{"compound": "cubic YScPt2(110) surface", "space_group": "#225", "system": "film thickness 9.5 Å", "method": "r²SCAN", "surface energy [J/m²]": 1.07}
{"compound": "Cd3Zn2S3Te2", "space_group": "I-4m2", "system": "neutral Zn vacancy, 30-atom cell", "method": "r²SCAN", "mean radial shift ⟨Δr⟩ of the defect's first neighbours (negative if inward) [Å]": -0.062, "maximum host-atom displacement [Å]": 0.268}